Crystal	Symmetry	Functional	Remark	ΔE_mix vs. C2 GeSi4 and C2 SnSi4 [meV atom⁻¹]
GeSi8Sn	P1	AM05	doubtful: it includes the strain energy of another functional's geometry	3.468